Simulation summary

| Crystal | Space group | Functional | Formation energy [eV/atom] |
|---|---|---|---|
| HfCoSn | No. 189 | r²SCAN | -0.4 |
| La₂MoO₆ | No. 142 | r²SCAN | -3.2 |
| Hf₂C | No. 227 | r²SCAN | -0.8 |
| La10Sn4O3 | I4/mmm | r²SCAN | -1.6 |